Simulation summary

r2SCAN meta-GGA run on GaSb (space group F-43m, No. 216), in compression along [110], other stresses relaxed finished: min. Ga-Sb distance at max. stress (neighbors defined at zero strain) = 2.59 Å, d_max(Ga–Sb) at peak stress over pairs that are neighbors at zero strain = 2.64 Å